Simulation summary

With PET-OMAD-S (machine-learned potential), we obtain for rock-salt ScSb (Fm-3m) (at 1.5 GPa) a bulk modulus K of 77 GPa. Experimentally, ScSb (Fm-3m) at ambient pressure has a bulk modulus of 58 GPa.